Computed values

formula  symmetry  system  functional  static frequency of the lowest optical mode at Γ at 300 K by SCPH in a learned potential [cm⁻¹]
Bi4CaS7  Cm, monoclinic  temperature: 300  PET-MAD, anharmonic (SCPH), static frequency at 300 K, on a structure that the potential relaxed and DFT didn't  17